Calculated properties

Se5TaTe3W3 (Pm) was studied in PBE+D3(BJ), where its shortest Te–X distance (X in the first shell) equals 2.718 angstrom and its distance from Te to its farthest first-shell neighbor equals 2.777 angstrom. Within PBE+D3(BJ), ordered W0.5Mo0.5Te2 (Pm) is found to have a shortest Te–X distance (X in the first shell) of 2.688 angstrom and a distance from Te to its farthest first-shell neighbor of 2.813 angstrom. CoNi2O6Te (R3) ((0001)-plane biaxial strain: +3%) was studied in PBE (remark: doubtful), where its shortest Te–X distance (X in the first shell) equals 2.031 angstrom and its distance from Te to its farthest first-shell neighbor equals 2.040 angstrom. Pt3Se5Te (Cm) was studied in PBE+D3(BJ), where its shortest Te–X distance (X in the first shell) equals 2.637 angstrom and its distance from Te to its farthest first-shell neighbor equals 2.650 angstrom.